InGaSb2 (Ima2)
functional: PBEsol+D3
formation enthalpy: -0.08 eV/atom

MnScSi (P-62m, no. 189), ferromagnetic configuration
functional: PBEsol
formation enthalpy: -0.66 eV/atom

ordered ZnSe0.4Te0.6 (Cm, no. 8)
functional: SevenNet-0 (machine-learned potential)
formation enthalpy: -0.57 eV/atom

Zr2PbCaO6 (Amm2, no. 38)
functional: LAK
remark: doubtful: it includes the strain energy of another functional's geometry
formation enthalpy: -3.19 eV/atom